Simulation summary

According to PBEsol, the (001) body-centered tetragonal indium metal surface (d_slab = 6.9 Å) (remark: doubtful: it includes the strain energy of another functional's geometry) has a surface energy of 0.52 J/m². When In (I4/mmm) is measured, the mean surface energy is 0.6 J/m².
According to PBE, the (10-10) hexagonal gallium mononitride surface (d_slab = 11.2 Å) has a surface energy of 1.56 J/m².
At the PBE level, the (111) surface of L12 TiPt3 (Pm-3m) (9.0 Å film) (remark: doubtful: it includes the strain energy of another functional's geometry) shows a surface energy of 1.61 J/m².
According to LDA, the (0001) surface of corundum-type In2O3 (R-3c) (9.7 Å film) has a surface energy of 1.44 J/m².
According to LDA, the (11-20) CuPt-ordered InAlP2 surface (d_slab = 8.0 Å) (remark: doubtful: it includes the strain energy of another functional's geometry) has a surface energy of 0.88 J/m².
According to PBE+D3, the (100) surface of Mg3Zn2O5 (C2/m) (4.4 Å film) (remark: doubtful: it includes the strain energy of another functional's geometry) has a surface energy of 2.85 J/m².
At the PBEsol level, the (010) MoFeP surface (Pnma) (d_slab = 7.3 Å) (remark: doubtful) shows a surface energy of 3.19 J/m².
According to PBE, the (100) surface of copper disulphide (CuS2) (Pnnm) (d_slab = 7.1 Å) has a surface energy of 0.44 J/m².
At the SevenNet-0 (machine-learned potential) level, the (001) surface of Pd (Fd-3m) (4.8 Å film) shows a surface energy of 1.57 J/m². Measurements on Pd (fcc, Fm-3m) find a mean surface energy of 2.1 J/m².
According to WC, the (10-10) w-boron nitride surface (d_slab = 6.6 Å) has a surface energy of 0.22 J/m².
According to revPBE, the (10-10) NiAs-type chromium(II) telluride surface (d_slab = 10.5 Å) (remark: doubtful: it includes the strain energy of another functional's geometry) has a surface energy of 0.26 J/m².
At the r²SCAN level, the (111) AuCu3-type YSn3 surface (d_slab = 13.4 Å) shows a surface energy of 0.44 J/m².
At the PBE level, the (001) surface of TaGe2 (Fddd) (8.9 Å film) (remark: doubtful: it includes the strain energy of another functional's geometry) shows a surface energy of 1.51 J/m².
According to MACE-MPA-0 (machine-learned potential), the (11-20) surface of HfZrCN (R3m) (8.1 Å film) has a surface energy of 2.87 J/m².
At the EAM (force field) level, the (110) surface of Mg2Pb (Fm-3m) (19.6 Å film) shows a surface energy of 0.23 J/m².
At the PBE level, the (010) surface of Ru2PtNi (C2/m) (5.4 Å film) shows a surface energy of 2.38 J/m².
At the MACE-MPA-0 (machine-learned potential) level, the (110) surface of W2CoNi (Pmmm) (6.4 Å film) shows a surface energy of 2.50 J/m².
At the SevenNet-l3i5+D3(BJ) (machine-learned potential) level, the (11-20) surface of CuGaPCl (R3m) (3.9 Å film) shows a surface energy of 0.56 J/m².
At the PBEsol level, the (110) BeZnO2 surface (I-42d) (d_slab = 4.5 Å) shows a surface energy of 1.27 J/m².
At the RPBE level, the (0001) surface of AuAg3 (P63/mmc) (7.0 Å film) (remark: doubtful: it includes the strain energy of another functional's geometry) shows a surface energy of 0.48 J/m².
According to PET-OMat-S (machine-learned potential), the (100) Hf2Mo2CN surface (Cmmm) (d_slab = 13.9 Å) has a surface energy of 1.72 J/m².
At the PBEsol level, the (11-20) surface of Ti4HgPbC2 (P-6m2) (7.8 Å film) shows a surface energy of 2.13 J/m².
According to PBE, the (10-10) CsRbCl2 surface (P-3m1) (d_slab = 4.0 Å) (remark: doubtful: it includes the strain energy of another functional's geometry) has a surface energy of 0.16 J/m².
At the SevenNet-l3i5+D3(BJ) (machine-learned potential) level, the (001) cubic sodium tetrathioantimonate surface (d_slab = 10.7 Å) shows a surface energy of 0.42 J/m².